DFT results

Au4 Br2 Cl1 N3 (C2, no. 5), +1.5% axial strain in the [100] direction
functional: r²SCAN
lattice constant a: 11.63 Å
lattice constant b: 5.164 Å
lattice constant c: 8.280 Å
density: 8.535 g/cm³
mean distance to the nearest neighbour: 2.159 Å
shortest distance from N to its first shell of neighbours: 2.003 Å

Al2 C2 Mo3 Ti1 (P3m1, no. 156)
functional: MACE-MPA-0 (machine-learned potential)
volume: 13.3 Å³ per atom

Hf1 Se4 V1 (Pc, no. 7), (001) biaxial strain, ε = +0.75%
functional: GGA-PBEsol
lattice constant a: 6.310 Å
lattice constant b: 6.299 Å
lattice constant c: 6.558 Å
density: 6.976 g/cm³
mean distance to the nearest neighbour: 2.452 Å
shortest distance from Se to its first shell of neighbours: 2.370 Å

Ag1 Ir1 (Cmmm, no. 65)
functional: DFT-LDA
density of states within about 0.2 eV of the Fermi level: 1.131 states/eV per atom
mean Fermi velocity: 3.722 10⁵ m/s

ordered Cd0.5Zn0.5S0.375Te0.625 (P3m1, no. 156)
functional: MACE-MPA-0 (machine-learned potential)
bulk modulus: 41 GPa

TiSiC2 (P3m1)
functional: DFT-LDA
elastic constant C13: 115.5 GPa
elastic constant C33: 379.7 GPa
elastic constant C44: 40.26 GPa
Poisson's ratio (Hill average): 0.327
longitudinal speed of sound in a polycrystal: 9.092 km/s
transverse speed of sound in a polycrystal: 4.606 km/s

C1 Ga2 S1 (P3m1, no. 156), (0001) biaxial strain, ε = +1%
functional: r²SCAN
volume: 16.4 Å³ per atom

ordered MgS0.75Te0.25 (P3m1, no. 156)
functional: GGA-PBEsol
lowest optical phonon at the zone centre (negative if imaginary): 37.11 cm⁻¹